Task: estimate the DFT (r2SCAN) result for ruarsite (RuAsS) in P21/c.
Answer: formation energy -0.60 eV per atom